First-principles data

| Formula | Space group | Functional | Remark | Result |
|---|---|---|---|---|
| BiP3O9 | P2_1/c, monoclinic | r2SCAN | - | phonon cutoff frequency 1326 cm⁻¹; highest LO phonon frequency at Γ 1322 cm⁻¹; phonon band center 512 cm⁻¹; Debye characteristic temperature from the first moment of the phonon spectrum 981 K; largest frequency gap in the phonon band structure 124 cm⁻¹; vibrational energy at 0 K 95.1 meV/atom |
| SrMg3P4O14 | P2_1/c, monoclinic | r2SCAN | - | phonon cutoff frequency 1249 cm⁻¹; highest LO phonon frequency at Γ 1249 cm⁻¹; phonon band center 505 cm⁻¹; Debye characteristic temperature from the first moment of the phonon spectrum 968 K; largest frequency gap in the phonon band structure 171 cm⁻¹; vibrational energy at 0 K 93.8 meV/atom |
| Sn2MnY6S14 | P3, trigonal | r2SCAN | - | phonon cutoff frequency 399 cm⁻¹; highest LO phonon frequency at Γ 399 cm⁻¹; phonon band center 197 cm⁻¹; Debye characteristic temperature from the first moment of the phonon spectrum 378 K; largest frequency gap in the phonon band structure 26 cm⁻¹; vibrational energy at 0 K 36.6 meV/atom |
| CrAlS3 | Pnma, orthorhombic | r2SCAN | - | phonon cutoff frequency 510 cm⁻¹; phonon band center 275 cm⁻¹; Debye characteristic temperature from the first moment of the phonon spectrum 527 K; largest frequency gap in the phonon band structure 60 cm⁻¹; vibrational energy at 0 K 51.1 meV/atom; constant-volume specific heat (Cv, 298 K) 0.606 J g⁻¹ K⁻¹ |
| orthorhombic SnCa2 | - | r2SCAN | - | phonon cutoff frequency 220 cm⁻¹; phonon band center 129 cm⁻¹; Debye characteristic temperature from the first moment of the phonon spectrum 247 K; largest frequency gap in the phonon band structure 0 cm⁻¹; vibrational energy at 0 K 24.0 meV/atom; constant-volume specific heat (Cv, 298 K) 0.363 J g⁻¹ K⁻¹ |
| ordered GaSb0.125As0.875 | F-43m, cubic | r2SCAN | - | phonon cutoff frequency 278 cm⁻¹; highest LO phonon frequency at Γ 278 cm⁻¹; phonon band center 176 cm⁻¹; Debye characteristic temperature from the first moment of the phonon spectrum 338 K; largest frequency gap in the phonon band structure 0 cm⁻¹; vibrational energy at 0 K 32.7 meV/atom |
| KGd(SO4)2·H2O | P2_1/c, monoclinic | r2SCAN | - | phonon cutoff frequency 3670 cm⁻¹; highest LO phonon frequency at Γ 3670 cm⁻¹; phonon band center 624 cm⁻¹; Debye characteristic temperature from the first moment of the phonon spectrum 1198 K; largest frequency gap in the phonon band structure 1945 cm⁻¹; vibrational energy at 0 K 116.1 meV/atom |
| CrCoNiO4 | P4_122, tetragonal | r²SCAN+U | may be too low, without LO-TO splitting | phonon cutoff frequency 677 cm⁻¹ |